Simulation summary

| crystal | space group | case | functional | remark | result |
|---|---|---|---|---|---|
| Zn4InPbSi2As8 | Amm2 | +1% uniaxial strain along [010] | DFT (LDA) | - | density of states N(E) averaged over approximately EF ± 0.4 eV 0.316 states/eV per atom |
| Zr2RhCo | R-3m | - | DFT-HSE06 | - | density of states N(E) averaged over approximately EF ± 0.4 eV 0.470 states/eV per atom; largest single-site spin moment (m_max) 1.861 μB |
| Ag8In3 | C2/m, monoclinic | +2.4% shear deformation between [100] and [010] | DFT (LDA) | - | density of states N(E) averaged over approximately EF ± 0.4 eV 0.279 states/eV per atom |
| Ta2MnPd9 | I4/mmm, tetragonal | [100] axis strained uniaxially by +2.4% | r²SCAN+rVV10 | not the ground state | density of states N(E) averaged over approximately EF ± 0.4 eV 0.491 states/eV per atom; near-EF spin polarization 6.90 %; largest single-site spin moment (m_max) 4.431 μB |
| Co4RhNiAl6 | Imm2, orthorhombic | [001] axis strained uniaxially by -0.5% | DFT-HSE06 | - | density of states N(E) averaged over approximately EF ± 0.4 eV 0.269 states/eV per atom; near-EF spin polarization 10.19 %; largest single-site spin moment (m_max) 1.236 μB |
| TiWRu3Co2Ni | I2_12_12_1, orthorhombic | under 2 GPa pressure | DFT-PBEsol | - | density of states N(E) averaged over approximately EF ± 0.4 eV 0.977 states/eV per atom |
| WGa12 | Im-3, cubic | - | DFT-PBEsol | - | density of states N(E) averaged over approximately EF ± 0.4 eV 0.317 states/eV per atom |
| NbHfPt2Se8 | C2/m, monoclinic | - | DFT-HSE06 | - | density of states N(E) averaged over approximately EF ± 0.4 eV 0.204 states/eV per atom |
| Mn2Pd3Al | P4mm, tetragonal | ferromagnetic | vdW-DF2 | - | density of states N(E) averaged over approximately EF ± 0.4 eV 0.521 states/eV per atom; near-EF spin polarization -20.67 %; largest single-site spin moment (m_max) 3.893 μB |
| VWS3Se | P3m1, trigonal | under 6 GPa pressure | r²SCAN+D3(BJ)-ATM | - | density of states N(E) averaged over approximately EF ± 0.4 eV 0.188 states/eV per atom; near-EF spin polarization -49.88 %; largest single-site spin moment (m_max) 0.867 μB |
| YTaN2 | P3m1, trigonal | P3m1-type order, 38% pairs of dissimilar atoms | SCAN+rVV10 | - | density of states N(E) averaged over approximately EF ± 0.4 eV 0.163 states/eV per atom |
| Co8Mn3FeGa4 | Pm-3m, cubic | - | DFT-r2SCAN | - | density of states N(E) averaged over approximately EF ± 0.4 eV 0.750 states/eV per atom; near-EF spin polarization -9.53 %; largest single-site spin moment (m_max) 2.997 μB |